Relaxed structures from a DFT study of S on N's site at the threading screw (c-type) dislocation in AlN (P63mc)

They can include metastable forms and reference structures, such as a clean host or a free molecule. Learned potentials proposed many of the starting structures, and made any amorphous part.

The defect in the dipole's cell (Al336N335S, charge +1), relaxed in r2SCAN:
672
Lattice="17.0646 -18.8737 2.4891 20.2065 18.8737 -2.4891 0 0 9.9566" pbc="T T T"
N 26.641 11.69 -1.425
N 17.379 11.669 -1.334
N 15.843 14.324 -1.33
N 20.457 11.695 -1.212
N 23.551 11.694 -1.241
N 18.902 14.409 -1.118
N 21.999 14.406 -1.064
Al 14.237 9.87 -1.015
Al 26.672 9.891 -0.876
Al 15.808 7.213 -0.817
Al 17.356 9.879 -0.764
Al 15.8 12.532 -0.828
N 20.438 17.114 -0.825
Al 25.137 7.186 -0.739
Al 20.455 9.89 -0.654
Al 23.566 9.889 -0.691
Al 25.115 12.584 -0.683
Al 18.907 7.189 -0.639
Al 22.015 7.197 -0.611
Al 18.897 12.586 -0.633
Al 22.006 12.587 -0.584
Al 17.355 4.501 -0.544
Al 23.582 4.522 -0.492
Al 17.334 15.277 -0.542
Al 20.462 4.5 -0.446
Al 20.447 15.282 -0.411
Al 18.904 1.809 -0.21
Al 22.002 1.81 -0.188
Al 25.05 1.912 -0.208
N 31.041 1.893 -0.194
N 4.911 4.502 -0.118
Al 1.788 0.887 0.063
Al 4.89 0.884 0.075
Al 35.929 0.888 0.094
N 7.98 4.606 0.093
Al 14.123 -0.917 0.205
Al 23.53 -0.893 0.176
Al 7.935 0.926 0.241
Al 32.683 0.927 0.169
N 9.333 2.069 0.166
N 32.812 4.519 0.175
N 28.006 -2.159 0.314
N 9.6 7.192 0.408
Al 15.77 -3.573 0.502
Al 6.451 3.591 0.473
N 11.066 -4.489 0.596
Al 25.054 -3.662 0.582
Al 26.569 -1.167 0.558
N 11.161 4.493 0.591
N 11.157 9.871 0.557
N 29.801 -4.532 0.692
Al 11.063 1.496 0.67
N 29.679 4.493 0.667
Al 12.667 -3.519 0.825
Al 29.694 -1.537 0.777
Al 7.978 6.337 0.809
N 12.714 7.191 0.767
Al 26.593 -6.384 0.924
Al 31.286 3.561 0.873
Al 9.447 3.763 0.88
N 28.188 7.198 0.877
N 14.263 9.883 0.886
N 7.972 -4.478 1.046
Al 28.089 -3.854 1.016
N 12.875 1.955 1.043
N 26.633 9.882 1.022
N 31.5 -1.959 1.076
N 14.287 4.546 1.104
N 26.631 4.452 1.139
N 15.824 7.202 1.084
N 17.365 9.896 1.135
N 15.806 12.595 1.068
Al 11.132 -6.27 1.174
N 9.555 -1.733 1.211
Al 11.121 6.29 1.172
N 25.093 7.179 1.156
N 20.453 9.895 1.247
N 23.546 9.894 1.209
N 25.087 12.599 1.218
Al 9.576 -8.97 1.311
Al 29.75 -6.332 1.29
N 4.894 -4.471 1.334
Al 29.776 6.291 1.273
N 18.909 7.18 1.261
N 22.004 7.182 1.291
Al 12.677 8.981 1.327
N 18.903 12.61 1.267
N 21.996 12.604 1.316
N 17.353 4.47 1.355
N 23.556 4.467 1.413
N 17.342 15.32 1.352
Al 8.014 -6.29 1.544
Al 9.56 -3.612 1.503
N 6.422 -1.771 1.515
N 20.452 4.471 1.455
Al 28.223 8.992 1.462
Al 14.229 11.668 1.482
N 20.443 15.307 1.487
Al 31.335 -3.687 1.631
N 3.34 -1.766 1.65
N 34.39 -1.734 1.591
N 15.772 1.747 1.591
Al 12.707 3.673 1.563
Al 14.242 6.335 1.582
Al 26.671 6.285 1.638
Al 15.793 8.996 1.627
N 25.01 1.743 1.668
N 18.879 1.767 1.69
N 21.968 1.764 1.712
Al 28.164 3.551 1.664
Al 25.11 8.983 1.717
Al 17.341 11.685 1.745
Al 26.65 11.658 1.658
Al 15.768 14.381 1.727
Al 17.341 6.293 1.822
Al 18.898 8.987 1.803
Al 22.005 8.991 1.837
Al 23.554 11.685 1.835
Al 6.462 -3.604 1.904
N 27.945 1.688 1.904
Al 15.777 3.604 1.925
Al 20.451 6.293 1.925
Al 23.562 6.296 1.878
Al 20.446 11.688 1.864
N 17.306 -0.93 2.006
N 20.425 -0.927 2.014
N 1.784 0.929 1.962
N 4.893 0.931 1.98
N 35.926 0.942 1.984
Al 25.113 3.603 2.024
Al 18.88 14.386 1.957
Al 21.996 14.381 2.012
Al 3.352 -3.596 2.06
N 14.098 -0.975 2.126
N 23.528 -0.95 2.081
N 7.94 0.94 2.106
N 32.684 1.015 2.08
Al 18.888 3.6 2.092
Al 21.997 3.599 2.118
Al 7.879 -0.886 2.213
Al 32.777 -0.919 2.193
Al 10.671 -0.723 2.193
Al 14.137 0.946 2.195
Al 20.435 17.072 2.247
N 18.862 -14.376 2.311
N 18.873 -3.611 2.278
N 21.982 -3.624 2.314
Al 4.887 -0.909 2.32
Al 35.949 -0.9 2.337
N 15.735 -14.368 2.389
N 15.755 -3.613 2.397
N 26.563 -1.041 2.359
Al 1.791 -0.905 2.351
Al 29.194 0.55 2.425
Al 17.314 0.91 2.352
Al 20.414 0.907 2.401
Al 23.473 0.892 2.428
N 10.97 0.992 2.427
N 6.47 3.618 2.378
N 17.315 -11.684 2.499
N 20.425 -11.685 2.478
N 18.875 -8.99 2.519
N 17.321 -6.295 2.497
N 20.428 -6.301 2.455
N 25.08 -3.673 2.483
Al 26.411 0.802 2.462
N 23.522 -11.659 2.606
N 15.77 -8.992 2.625
N 21.978 -8.992 2.562
N 23.536 -6.33 2.563
N 29.621 -1.146 2.594
N 14.203 -11.664 2.672
N 25.097 -9.019 2.749
N 14.211 -6.329 2.69
N 12.638 -3.675 2.729
Al 15.742 -1.765 2.739
Al 18.864 -1.784 2.688
Al 21.959 -1.798 2.727
Al 3.346 1.782 2.655
Al 34.378 1.789 2.713
N 9.553 3.69 2.739
N 8.024 6.318 2.709
Al 17.31 -15.29 2.845
Al 20.416 -15.297 2.839
N 26.638 -6.364 2.822
Al 6.43 1.783 2.764
N 31.285 3.694 2.772
N 12.646 -8.978 2.876
Al 20.418 -4.488 2.938
N 28.169 -3.776 2.874
Al 25.001 -1.866 2.919
N 9.603 8.973 2.896
Al 14.2 -15.28 3.001
Al 18.874 -12.598 3.019
N 11.076 -11.665 2.979
Al 17.325 -4.477 2.978
Al 23.505 -4.524 3.046
Al 9.491 1.844 3.04
Al 4.905 4.48 2.958
Al 15.775 -12.587 3.113
Al 21.967 -12.596 3.076
Al 17.333 -9.895 3.138
Al 20.422 -9.896 3.109
Al 18.877 -7.187 3.079
Al 21.964 -7.198 3.118
N 11.084 -6.292 3.074
N 11.162 6.269 3.073
Al 23.508 -9.889 3.233
N 9.533 -8.979 3.208
Al 15.791 -7.196 3.193
N 29.783 -6.31 3.189
Al 14.243 -4.529 3.179
Al 28.117 -1.964 3.222
Al 7.976 4.514 3.225
Al 32.901 4.56 3.209
N 29.754 6.348 3.165
N 12.712 8.964 3.227
Al 14.233 -9.875 3.314
Al 25.057 -7.231 3.307
Al 26.578 -4.578 3.349
Al 12.727 -1.951 3.317
Al 31.374 1.967 3.348
Al 12.672 -12.563 3.355
N 7.953 -6.323 3.444
N 9.419 -3.72 3.373
N 28.193 9.006 3.361
N 14.265 11.667 3.379
Al 26.632 -9.897 3.487
Al 12.68 -7.186 3.472
N 31.295 -3.54 3.529
N 12.677 3.519 3.46
N 28.121 3.806 3.524
N 14.256 6.268 3.476
N 26.611 6.338 3.54
Al 9.566 7.179 3.479
N 15.814 8.972 3.524
Al 11.125 -9.877 3.612
Al 28.185 -7.215 3.606
N 25.082 8.999 3.618
Al 11.124 9.87 3.638
N 17.365 11.681 3.641
N 26.632 11.679 3.559
N 15.825 14.386 3.611
Al 11.099 -4.501 3.661
Al 11.076 4.487 3.688
Al 29.774 4.579 3.737
N 17.357 6.266 3.72
N 18.909 8.976 3.702
N 22 8.986 3.738
N 23.545 11.702 3.736
Al 9.566 -7.195 3.829
Al 29.712 -4.536 3.795
N 6.421 -3.573 3.814
N 10.961 -1.375 3.793
N 15.795 3.561 3.815
N 20.453 6.273 3.825
N 23.543 6.279 3.78
N 20.453 11.693 3.766
N 29.717 1.273 3.902
N 25.094 3.575 3.919
Al 12.666 7.179 3.856
Al 28.218 7.222 3.942
N 18.904 14.399 3.861
N 22.002 14.407 3.914
N 3.332 -3.569 3.959
N 18.896 3.572 3.991
N 21.995 3.571 4.018
Al 14.23 9.872 3.965
N 7.898 -0.868 4.06
N 32.765 -0.83 4.108
N 14.133 0.866 4.11
Al 27.975 2.03 4.113
Al 26.661 9.889 4.104
Al 15.788 12.569 4.129
N 20.461 17.107 4.149
Al 7.962 -4.588 4.162
Al 9.283 -2.051 4.198
N 1.784 -0.876 4.25
N 4.874 -0.876 4.219
N 35.942 -0.867 4.231
N 17.314 0.877 4.245
Al 14.204 4.483 4.157
Al 15.782 7.185 4.16
Al 25.098 7.227 4.242
Al 17.342 9.88 4.21
Al 31.099 -1.756 4.258
N 26.512 0.805 4.321
N 20.426 0.878 4.3
N 23.501 0.867 4.322
Al 12.469 1.766 4.271
Al 26.628 4.612 4.272
Al 18.891 7.188 4.337
Al 20.448 9.889 4.324
Al 23.553 9.902 4.288
Al 18.894 12.581 4.345
Al 25.113 12.589 4.295
Al 4.895 -4.499 4.412
Al 17.32 4.492 4.431
Al 21.999 7.198 4.368
Al 22.003 12.589 4.395
Al 17.341 15.264 4.437
Al 20.439 4.499 4.531
Al 23.547 4.51 4.489
N 15.809 -1.82 4.634
N 18.895 -1.811 4.586
N 21.999 -1.82 4.627
Al 34.348 -1.795 4.615
N 3.38 1.81 4.554
Al 15.712 1.803 4.611
N 34.47 1.844 4.604
Al 20.452 15.277 4.565
N 17.306 -15.255 4.743
N 20.421 -15.263 4.738
Al 3.339 -1.805 4.734
Al 6.426 -1.806 4.651
N 6.517 1.806 4.665
N 20.44 -4.504 4.838
N 25.091 -1.867 4.796
Al 18.86 1.809 4.763
Al 21.964 1.812 4.807
Al 25.037 1.818 4.766
N 14.189 -15.236 4.889
N 18.875 -12.578 4.918
N 17.334 -4.503 4.877
N 23.549 -4.529 4.947
N 9.702 1.85 4.898
N 4.941 4.494 4.86
N 15.763 -12.565 5.011
N 21.984 -12.576 4.976
N 17.33 -9.891 5.036
N 20.433 -9.889 5.01
N 18.884 -7.195 4.978
N 21.989 -7.201 5.018
Al 1.823 0.887 5.04
Al 17.304 -17.084 5.142
N 23.539 -9.888 5.132
N 15.791 -7.216 5.091
N 14.269 -4.602 5.074
N 28.29 -1.896 5.068
Al 17.348 -0.881 5.08
Al 20.437 -0.886 5.093
Al 4.934 0.88 5.064
Al 36.007 0.893 5.051
N 8.06 4.507 5.115
N 32.955 4.673 5.097
N 12.657 -12.514 5.239
N 14.215 -9.86 5.21
N 25.102 -7.223 5.203
N 26.662 -4.548 5.237
N 12.911 -2.063 5.151
Al 14.307 -0.922 5.231
Al 23.534 -0.892 5.171
Al 8.128 0.919 5.17
Al 32.99 0.939 5.204
N 31.63 2.153 5.201
Al 26.693 -0.985 5.274
Al 18.873 -14.394 5.389
N 12.652 -7.186 5.373
Al 18.888 -3.579 5.358
Al 21.984 -3.591 5.394
N 9.614 7.183 5.376
Al 15.775 -14.384 5.47
N 11.099 -9.858 5.509
N 28.232 -7.218 5.505
Al 20.432 -6.284 5.535
Al 15.794 -3.589 5.464
Al 6.479 3.574 5.468
N 11.158 9.87 5.537
Al 17.337 -11.691 5.577
Al 20.426 -11.693 5.557
Al 18.885 -8.987 5.597
Al 21.974 -8.99 5.644
Al 17.343 -6.282 5.572
Al 23.528 -6.305 5.648
N 11.087 -4.488 5.561
Al 25.076 -3.622 5.587
Al 11.179 -1.494 5.647
N 11.184 4.491 5.582
N 29.794 4.579 5.627
Al 14.245 -11.655 5.743
Al 23.513 -11.683 5.695
Al 15.802 -8.991 5.705
N 9.537 -7.184 5.729
N 29.798 -4.522 5.686
Al 29.896 1.579 5.659
Al 25.078 -9.009 5.83
Al 14.272 -6.334 5.782
Al 9.583 3.519 5.803
Al 8.02 6.283 5.78
N 12.71 7.18 5.753
N 28.196 7.228 5.845
Al 26.632 -6.326 5.898
Al 12.799 -3.76 5.859
Al 28.189 -3.575 5.927
Al 31.494 3.86 5.873
N 14.263 9.873 5.863
Al 12.687 -8.971 5.952
N 9.369 -1.952 6.011
N 28.113 2.027 5.989
N 14.275 4.48 6.04
N 26.644 9.911 6.004
N 15.835 12.55 6.03
Al 11.141 -11.642 6.06
Al 11.13 -6.287 6.138
N 7.961 -4.542 6.066
N 15.817 7.182 6.056
N 25.09 7.217 6.145
N 17.369 9.876 6.109
N 31.317 -1.732 6.224
N 12.692 1.734 6.206
N 26.626 4.573 6.168
Al 11.118 6.272 6.162
Al 29.808 6.364 6.231
N 18.91 7.177 6.238
N 20.455 9.896 6.225
N 23.546 9.909 6.189
N 18.91 12.603 6.247
N 25.099 12.614 6.194
Al 9.576 -8.973 6.286
Al 29.736 -6.308 6.277
N 4.894 -4.465 6.312
N 17.355 4.473 6.334
N 22.001 7.19 6.269
Al 12.678 8.973 6.305
N 22.002 12.609 6.296
N 17.361 15.313 6.348
N 20.457 4.473 6.433
N 23.552 4.486 6.388
Al 28.232 9.018 6.438
Al 14.238 11.659 6.447
Al 8.008 -6.33 6.545
Al 9.539 -3.671 6.53
Al 31.3 -3.623 6.545
N 34.445 -1.777 6.519
N 6.471 -1.743 6.547
N 15.824 1.775 6.514
Al 12.687 3.614 6.495
Al 28.252 3.748 6.525
Al 14.236 6.292 6.536
N 20.457 15.31 6.465
N 3.36 -1.763 6.635
Al 15.792 8.981 6.599
Al 26.674 11.698 6.637
N 18.904 1.772 6.663
N 22.011 1.774 6.707
N 25.113 1.798 6.651
Al 26.674 6.361 6.653
Al 25.113 9.014 6.702
Al 17.357 11.657 6.721
Al 15.827 14.294 6.72
Al 17.343 6.292 6.8
Al 18.903 8.98 6.781
Al 22.007 8.997 6.816
Al 20.454 11.688 6.844
Al 23.563 11.698 6.814
Al 6.469 -3.599 6.884
N 1.827 0.927 6.941
Al 15.785 3.608 6.902
Al 20.454 6.294 6.903
Al 23.563 6.312 6.853
Al 18.901 14.381 6.939
N 17.337 -17.054 7.039
Al 3.357 -3.594 7.042
N 17.351 -0.927 6.986
N 20.455 -0.922 6.993
N 4.943 0.932 6.959
N 36.018 0.936 6.958
Al 26.808 1.031 6.961
Al 25.128 3.647 6.977
Al 22.01 14.385 6.991
N 14.303 -0.939 7.097
N 23.57 -0.918 7.064
N 33.054 0.921 7.057
N 8.15 0.978 7.09
Al 18.897 3.603 7.067
Al 22.01 3.609 7.101
Al 8.104 -0.943 7.158
N 26.743 -0.916 7.191
Al 32.979 -0.901 7.197
Al 30.129 -0.763 7.161
Al 11.581 0.715 7.183
Al 14.369 0.887 7.208
Al 20.459 17.075 7.23
N 18.888 -14.373 7.289
N 18.89 -3.608 7.258
N 22.001 -3.612 7.292
Al 1.812 -0.906 7.33
Al 4.925 -0.907 7.303
Al 35.988 -0.905 7.307
Al 17.357 0.913 7.327
N 15.784 -14.351 7.368
N 20.44 -6.298 7.434
N 15.779 -3.614 7.369
N 11.268 -1.001 7.413
Al 20.45 0.911 7.375
Al 23.575 0.924 7.387
N 30.084 1.005 7.369
N 6.494 3.615 7.363
N 17.335 -11.675 7.476
N 20.441 -11.686 7.458
N 18.886 -8.988 7.498
N 21.992 -8.994 7.542
N 17.334 -6.294 7.472
N 23.551 -6.31 7.546
N 25.113 -3.616 7.479
N 23.549 -11.687 7.59
N 14.246 -11.612 7.641
N 15.787 -8.974 7.603
Al 3.38 1.782 7.631
N 25.105 -9.017 7.726
N 14.23 -6.311 7.682
N 12.696 -3.689 7.718
Al 18.896 -1.78 7.669
Al 21.998 -1.783 7.701
Al 6.505 1.766 7.7
Al 34.523 1.798 7.746
N 9.612 3.675 7.707
N 31.404 3.727 7.727
N 8.038 6.328 7.672
Al 17.341 -15.288 7.824
Al 20.439 -15.297 7.816
N 26.657 -6.352 7.787
N 28.213 -3.674 7.828
Al 15.814 -1.78 7.76
Al 25.128 -1.759 7.802
Al 31.628 1.883 7.832
N 12.659 -8.956 7.852
Al 20.435 -4.483 7.915
Al 4.919 4.473 7.94
Al 14.251 -15.257 7.952
Al 18.888 -12.596 7.998
N 11.115 -11.621 7.962
N 11.089 -6.263 8.039
Al 17.342 -4.479 7.953
Al 23.531 -4.493 8.02
Al 12.755 -1.845 8.027
Al 15.795 -12.572 8.084
Al 21.983 -12.603 8.057
Al 17.344 -9.888 8.116
Al 20.432 -9.896 8.088
Al 18.887 -7.185 8.056
Al 21.978 -7.193 8.094
N 11.167 6.29 8.064
N 29.772 6.342 8.13
Al 23.524 -9.902 8.209
N 9.542 -8.951 8.187
Al 15.806 -7.185 8.18
N 29.777 -6.312 8.177
Al 14.273 -4.51 8.206
Al 8.006 4.527 8.154
Al 32.959 4.559 8.238
N 12.717 8.973 8.204
Al 12.737 -12.48 8.338
Al 14.253 -9.844 8.293
Al 25.071 -7.223 8.274
Al 26.617 -4.555 8.268
Al 9.522 1.952 8.292
N 28.199 8.995 8.338
N 14.276 11.657 8.348
Al 12.688 -7.167 8.445
N 7.993 -6.261 8.44
N 31.417 -3.703 8.423
N 9.571 -3.517 8.428
Al 28.108 -1.944 8.417
N 28.375 3.549 8.402
N 12.831 3.72 8.364
N 14.298 6.322 8.437
Al 26.635 -9.906 8.463
N 26.679 6.26 8.548
Al 9.568 7.182 8.462
N 15.828 8.986 8.499
Al 11.139 -9.842 8.591
Al 28.186 -7.215 8.589
Al 11.15 4.501 8.648
N 25.103 8.979 8.6
Al 11.124 9.863 8.616
Al 11.171 -4.483 8.659
Al 29.76 -4.524 8.74
Al 29.878 4.586 8.707
N 17.373 6.275 8.702
N 18.92 8.974 8.682
N 22.007 8.985 8.716
Al 9.584 -7.169 8.82
N 6.452 -3.556 8.775
N 29.858 -1.296 8.834
N 11.288 1.372 8.778
N 15.83 3.575 8.812
N 20.467 6.273 8.803
N 23.56 6.281 8.751
Al 12.684 7.192 8.823
N 3.35 -3.566 8.941
Al 29.262 1.858 8.856
N 25.129 3.59 8.872
Al 28.245 7.212 8.939
N 18.922 3.573 8.968
N 22.025 3.576 9.001
Al 8.042 -4.477 9.121
N 8.11 -0.862 9.073
N 32.926 -0.839 9.056
N 14.352 0.868 9.055
Al 31.546 -2.025 9.212
Al 9.775 -1.76 9.229
N 1.805 -0.875 9.229
N 4.926 -0.873 9.196
N 35.975 -0.865 9.208
N 17.375 0.878 9.226
Al 12.965 2.051 9.188
Al 26.78 4.452 9.201
Al 14.287 4.588 9.157
N 20.462 0.878 9.273
N 23.586 0.88 9.285
S 27.135 0.944 9.297
Al 4.924 -4.484 9.388
N 3.341 1.811 9.53
Al 6.529 -1.797 9.569
N 18.875 -1.807 9.569
N 21.993 -1.812 9.601
Al 34.422 -1.79 9.649
N 6.434 1.822 9.595
N 34.315 1.819 9.647
N 17.332 -15.256 9.725
N 20.439 -15.263 9.716
N 25.083 -1.852 9.721
Al 3.372 -1.801 9.705
N 15.736 -1.804 9.661
Al 15.82 1.809 9.652
N 20.428 -4.5 9.815
N 14.234 -15.243 9.861
N 18.88 -12.575 9.897
N 17.31 -4.493 9.855
N 23.526 -4.533 9.918
N 12.552 -1.848 9.884
N 15.772 -12.557 9.986
N 21.989 -12.582 9.956
N 17.325 -9.88 10.016
N 20.43 -9.889 9.988
N 18.873 -7.189 9.957
N 21.978 -7.203 9.993
Al 17.351 -17.085 10.127
N 23.533 -9.895 10.105
N 15.767 -7.185 10.076
N 14.192 -4.504 10.096
Al 17.316 -0.878 10.068
Al 20.429 -0.886 10.069
N 12.684 -12.517 10.239
N 14.215 -9.852 10.192
N 25.078 -7.25 10.173
N 26.602 -4.645 10.168
N 12.639 -7.175 10.342
Al 18.873 -3.577 10.335
Al 15.798 -14.374 10.442
Al 18.888 -14.391 10.368
N 26.666 -9.902 10.364
Al 21.971 -3.589 10.37
Al 20.43 -11.693 10.535
N 11.102 -9.853 10.489
N 28.223 -7.223 10.492
Al 20.424 -6.282 10.512
Al 17.34 -11.683 10.555
Al 18.882 -8.983 10.576
Al 21.97 -8.992 10.618
Al 17.332 -6.272 10.555
Al 23.515 -6.315 10.62
Al 23.517 -11.688 10.664
Al 14.26 -11.646 10.733
Al 15.794 -8.971 10.686
N 9.54 -7.177 10.717
Al 25.066 -9.025 10.806
Al 14.232 -6.28 10.755
Al 12.687 -8.959 10.933
Al 11.154 -11.637 11.04
N 17.28 -17.06 12.029
